DFT results

Task: estimate the PBEsol result for NbCoPb (F-43m) (+4.5% biaxial strain in the (110) plane).
Answer: calculated minimum direct band gap 0.506 eV